Calculated properties

Q: What does transition-state theory on PBEsol give for a single Co adatom on Ru(0001) with 0.25 ML Pb substituted into the top layer (remark: not checked against measurements; a lower site may have been missed; the adatom is metastable, as it's lower once it enters or rearranges the surface; the added element's arrangement is assumed; the prefactor is assumed, and may be tenfold off)?
A: The rate per path of exchange with a surface atom (25 °C) is 3.1e-07 s⁻¹, the rate per path of exchange with a surface atom (100 °C) is 0.0024 s⁻¹, the rate per path of exchange with a surface atom (250 °C) is 67 s⁻¹ and the rate per path of exchange with a surface atom (400 °C) is 19000 s⁻¹.

Task: estimate the transition-state theory on PBEsol with r²SCAN+rVV10's prefactor result for a single Co adatom on Cu(111) with Ti in a quarter of its top layer (remark: not checked against measurements; the adatom is metastable, as it's lower once it enters or rearranges the surface; functionals disagree on its spin; the added element's arrangement is assumed; the prefactor is assumed, and may be tenfold off).
Answer: rate per path of exchange with a surface atom (25 °C) 0.0031 s⁻¹, rate per path of exchange with a surface atom (100 °C) 3.0 s⁻¹, rate per path of exchange with a surface atom (250 °C) 7600 s⁻¹ and rate per path of exchange with a surface atom (400 °C) 580000 s⁻¹